First-principles data

Within r2SCAN, monoclinic LaAg₃Si₂ in C2/m is found to have an average imaginary part of the interband relative permittivity (800–2500 nm) of 29.